Computed values

With r²SCAN, we obtain for Bi_Sb in ZnRhSb in F-43m (on 1 of 8 sublattice sites) a unit cell dimension a of 6.098 Å, an average distance from the impurity site to the 4 nearest atoms of 2.722 Å and a relative change in mean atomic volume of 1.075 %. With r²SCAN, we obtain for Nb_Pd in B2 CuPd (on 1 of 16 sublattice sites) a unit cell dimension a of 2.985 Å, an average distance from the impurity site to the 8 nearest atoms of 2.624 Å and a relative change in mean atomic volume of 0.500 %. With r²SCAN, we obtain for Al3Ga2N4P in R3m a unit cell dimension a of 3.252 Å and a c-axis lattice parameter of 40.67 Å. Calculations on As_Sn in Sn2Rh in I4/mcm (6.25% As-doped) with r²SCAN yield a unit cell dimension a of 6.393 Å, a c-axis lattice parameter of 5.728 Å, an average distance from the impurity site to the 15 nearest atoms of 3.207 Å and a relative change in mean atomic volume of -0.988 %. With HSE, we obtain for ScAl4N5 in I-4m2 a unit cell dimension a of 3.153 Å and a c-axis lattice parameter of 22.41 Å. Experimentally, SnPd2 (paolovite, Pnma) has a density of 11.08 g/cm³ (calculated from cell, X-ray). Calculations on SnPd2 in P-62m with r²SCAN yield a unit cell dimension a of 7.401 Å, a c-axis lattice parameter of 3.223 Å, a ρ_calc of 10.80 g cm⁻³, an avg. NN distance r_NN of 2.693 Å and a shortest interatomic contact of 2.644 Å. With r²SCAN, we obtain for Ir_Zn in wolframite-type zinc tungstate (on 1 of 4 sublattice sites) a unit cell dimension a of 4.652 Å, a lattice constant b of 5.710 Å, a c-axis lattice parameter of 4.986 Å, an average distance from the impurity site to the 6 nearest atoms of 2.066 Å and a relative change in mean atomic volume of 0.021 %. Calculations on Pt_Co (site 3 of 5) in NiPd4Co5 in P3m1 (5% Pt-doped) with r²SCAN yield a unit cell dimension a of 2.641 Å, a c-axis lattice parameter of 21.14 Å, an average distance from the impurity site to the 12 nearest atoms of 2.637 Å and a relative change in mean atomic volume of 0.978 %.